Calculated properties

[ωB97X-D3(BJ)] gaseous Fe(dmbd)(CO)3, name: tricarbonyl(2,3-dimethylbutadiene)iron: Hirshfeld charge on the Fe atom = 0.00 e, Hirshfeld charge on the 2,3-dimethylbutadiene ligand = 0.00 e, least positive Hirshfeld charge on one carbonyl ligand = -0.01 e, most positive Hirshfeld charge on one carbonyl ligand = 0.00 e